DFT results

With ωB97M-V/SMD//B3LYP-D4, we obtain for aqueous Si-O scission with H$_{3}$PO$_{4}$ as the etching species (SiF$_{3}$-OSi(OH)$_{3}$ cluster for SiO$_{2}$) (4 extra explicit H2O, [etchant] = 1 M, associative pathway) (remark: this method missed its lab check; in ωB97M-V/SMD it lies below a neighboring minimum, so is no barrier from that side) a Gibbs energy of the fourth transition state relative to the separated reactants (H transfer, 25 °C) of 32.4 kJ/mol.